DFT results

| formula | system | method | remark | quadrupole coupling C_Q of ⁷¹Ga [MHz] |
|---|---|---|---|---|
| amorphous Ga-Zn mixed oxide with a molar Ga-to-Zn ratio of 5:1 | Ga atom (bonded to 4 O at 1.79 to 1.89 Å) (the higher in coupling of 2 such), defect-free, quenched sample 6 | LAK on r2SCAN geometries | such values missed their lab check; a learned potential made the glass | -10.0 |
| amorphous In-Ga mixed oxide with a molar In-to-Ga ratio of 1:5 | Ga atom (bonded to 4 O; 3.50 Å from the defect) at interstitial H (charge -1; as H on metal; nearest metals Ga at 1.6 Å, Ga at 2.9 Å, In at 3.4 Å, In at 3.4 Å and Ga at 3.5 Å) | LAK on r2SCAN geometries | such values missed their lab check; a learned potential made the glass; usually not the lowest form at this charge | 12.3 |
| amorphous Ga-Zn oxide (Ga:Zn = 2:1) | Ga atom (bonded to 4 O; 3.66 Å from the defect) at an O vacancy (charge +2; the missing O was bonded to 3 Ga; nearest metals Ga at 2.7 Å, Ga at 2.7 Å, Ga at 3.3 Å, Zn at 3.3 Å and Ga at 3.3 Å) | LAK on r2SCAN geometries | such values missed their lab check; a learned potential made the glass; the sign means little, as η is near 1 | -14.5 |